{"compound": "Ta2ThCaO8", "space_group": "C2", "method": "HSE06", "computed bandgap [eV]": 5.81}
{"compound": "matlockite-type barium fluoride iodide", "space_group": "P4/nmm", "method": "HSE06", "computed bandgap [eV]": 4.99}